Simulation summary

When an O atom (in ClMoO2; bonded to Mo, and to Ga of the surface) of the adsorbed product of the step MoO2Cl2 → MoO2Cl* + Cl* on GaN(10-10) (clean surface) (θ = 1.01 nm⁻²) is calculated with r²SCAN on r²SCAN+rVV10 geometries (remark: the product may have lower forms), the Bader effective charge of oxygen in the ground state is -0.97 e.

When an O atom (bonded to C; one of 2 alike) of gaseous dicarbonyl(cyclopentadienyl)(ethyl)ruthenium (RuCpEt(CO)2) (isolated, in vacuum) is calculated with r²SCAN on r²SCAN+rVV10 geometries, the Bader effective charge of oxygen in the ground state is -1.16 e and the O Bader charge (core-hole state, incl. hole charge) is -0.68 e.

We ran r2SCAN on an O atom (bonded to 3 Al at 1.72 to 1.82 Å; 2.4 Å from the defect's centre; 3.5 Å into the amorphous Al2O3 from the electrode's outer plane) at an O vacancy (3.9 Å into the amorphous Al2O3 from the electrode's outer plane) in a stack of amorphous Al2O3 between Mo(110) electrodes with 6.2 more O per nm² (remark: one small model of the interface; the stack has a lower, rebuilt form; includes a wider rearrangement of the stack) and found that its Bader atomic charge Q_B(O) in the electronic ground state is -1.74 e and its screening charge (electrons gained) on the core-hole atom in bands within roughly 1 eV of E_F is 0.00.

When a surface O atom (bonded to 3 Al, and to Mo of the adsorbate; 0.1 Å below the adsorbate-free surface's top heavy atom; one of 2 alike) beside the adsorbed product of the step MoCl5 → MoCl4* + Cl* on clean (0001) face of Al2O3 in the alpha phase (θ = 0.73 nm⁻²) is calculated with r²SCAN on r²SCAN+rVV10 geometries (remark: the product may have lower forms), the Bader effective charge of oxygen in the ground state is -1.53 e, the O Bader charge (core-hole state, incl. hole charge) is -0.93 e and the initial-state ΔBE(O 1s) range across like atoms (max − min) is 0.33 eV.

When a Hf-for-In substitution neighboring a Li-for-Zn substitution in InGaZnO4 (P2/m) (row-ordered Ga/Zn, charge state 0, at the In site coordinated by 6 O (2.17–2.23 Å)) is calculated with r2SCAN, the Bader charge of one O atom 3.2 Å from the defect center is -1.33 e, the Bader charge of one O atom 3.6 Å from the defect center is -1.31 e, the Bader charge of one O atom 3.8 Å from the defect center is -1.31 e, the Bader charge of one Ga atom 4.1 Å from the defect center is 1.89 e, the Bader charge of one O atom 4.2 Å from the defect center is -1.30 e and the Bader charge of one O atom 4.3 Å from the defect center is -1.30 e.

We ran r2SCAN on an added O atom (bonded to 1 Ti at 1.80 Å and 2 Hf at 2.17 to 2.24 Å; 1.8 Å into the amorphous HfO2 from the electrode's outer plane) at interstitial O (1.8 Å into the amorphous HfO2 from the electrode's outer plane) in a stack of amorphous HfO2 capacitor with TiN(001) electrodes and 5.2 excess O atoms per nm² (remark: one small model of the interface; the stack has a lower, rebuilt form; includes a wider rearrangement of the stack; atoms move off their sites) and found that its Bader atomic charge Q_B(O) in the electronic ground state is -1.21 e and its screening charge (electrons gained) on the core-hole atom in bands within roughly 1 eV of E_F is 0.00.

We ran r²SCAN on r²SCAN+rVV10 geometries on an O atom (in Cl3MoO; bonded to Mo, and to Ti of the surface) of reacted MoOCl4 (split into Cl3MoO (on O and Ti) and Cl (on Ti)) on bare TiO2 anatase (101) surface (θ = 0.86 nm⁻²) (remark: other products may be lower) and found that its Bader effective charge of oxygen in the ground state is -0.81 e, its O Bader charge (core-hole state, incl. hole charge) is -0.57 e and its number of electrons gained by the adsorbate on core-hole formation from Bader analysis, which overestimates the charge transfer is 0.30.

We ran r²SCAN on r²SCAN+rVV10 geometries on an O atom (in CHO2; bonded to C, and to Al of the surface; one of 2 alike) of reacted HCOOH (split into CHO2 (on Al) and H (on N)) on AlN(10-10) (clean surface) (θ = 1.08 nm⁻²) (remark: other products may be lower; less sure, as electrons probably drifted into a level that the hole pulls down) and found that its O Bader charge (core-hole state, incl. hole charge) is -0.76 e and its number of electrons gained by the adsorbate on core-hole formation from Bader analysis, which overestimates the charge transfer is 0.24.

When N on O's site next to a vacancy of O in HfSiO4 (I41/amd) (charge -1, atom: O with 1 Si at 1.64 Å and 2 Hf at 2.08 to 2.29 Å, 2.5 Å from the defect) is calculated with r2SCAN, the ground-state partial charge on oxygen from Bader analysis is -1.47 e and the O Bader charge variation ΔQ with respect to the perfect lattice is 0.01 e.

We ran r2SCAN on a Mg-for-Zn substitution neighboring interstitial H in ZnO (q = +1) and found that its Bader charge of one O atom 0.9 Å from the defect center is -1.33 e, its average net Bader charge of 2 oxygen atoms at a distance of 2.5 Å from the defect centre is -1.36 e, its average net Bader charge of 2 zinc atoms at a distance of 2.7 Å from the defect centre is 1.27 e, its Bader charge of one O atom 2.8 Å from the defect center (lower value of the 2 types at that distance) is -1.35 e, its Bader charge on a single O atom at 2.8 Å from the defect centre, the higher of 2 distinct values there is -1.27 e and its Bader charge of one Zn atom 2.9 Å from the defect center is 1.22 e.

When O diffusing interstitially in IrAl (Pm-3m) (at the highest-energy saddle point for 3D diffusion, O coordinated by 2 Al and 1 Ir) is calculated with r2SCAN (remark: the real crystal is probably full of vacancies, unlike this ideal one), the q_Bader(O) is -1.45 e and the QTAIM atomic basin volume of O is 9.2 Å3.

When an O atom (bonded to C and Al, and to Al of the surface) of intact adsorbed AlMe2(OiPr) on NiAl(110) (clean surface) (θ = 1.08 nm⁻²) is calculated with r²SCAN on r²SCAN+rVV10 geometries, the Bader effective charge of oxygen in the ground state is -1.48 e, the O Bader charge (core-hole state, incl. hole charge) is -0.88 e and the number of electrons gained by the adsorbate on core-hole formation from Bader analysis, which overestimates the charge transfer is 0.35.